{"compound": "Zn3Pt6CoNi2", "space_group": "C2/m", "method": "r2SCAN meta-GGA", "volume [Å³ per atom]": 14}
{"compound": "TiTa3N4", "space_group": "P-6m2", "system": "using the TiMo3N4 cell parameters", "method": "HSEsol", "density of states within about 0.2 eV of the Fermi level [states/eV per atom]": 0.293}
{"compound": "Sc2Si", "space_group": "Cmcm", "method": "r2SCAN meta-GGA", "density [g/cm³]": 3.180, "mean distance to the nearest neighbour [Å]": 2.752, "lattice constant a [Å]": 4.011, "lattice constant b [Å]": 10.35, "lattice constant c [Å]": 5.936, "mean distance from the Sc site to its first shell of neighbours [Å]": 3.026}
{"compound": "ordered Rb0.75Na0.25HPo", "space_group": "Imm2", "method": "DFT (PBEsol)", "density [g/cm³]": 5.053, "mean distance to the nearest neighbour [Å]": 2.312, "lattice constant a [Å]": 5.884, "lattice constant b [Å]": 12.77, "lattice constant c [Å]": 9.793, "mean distance from the Na site to its 4 nearest neighbours [Å]": 3.015}
{"compound": "TaTi2Mo5", "space_group": "I4/mmm", "method": "r2SCAN meta-GGA", "density of states within about 0.2 eV of the Fermi level [states/eV per atom]": 0.931}
{"compound": "ordered Sc0.5Ga0.5N", "space_group": "P3m1", "system": "-4.5% [1-100] uniaxial strain", "method": "HSE06 hybrid DFT", "volume [Å³ per atom]": 13}
{"compound": "K2Na2SnO4", "space_group": "C2/m", "method": "SevenNet-l3i5+D3(BJ) (machine-learned potential)", "bulk modulus [GPa]": 50}
{"compound": "PbMg2CdZn2Se6", "space_group": "Cm", "method": "DFT (PBEsol)", "volume [Å³ per atom]": 26}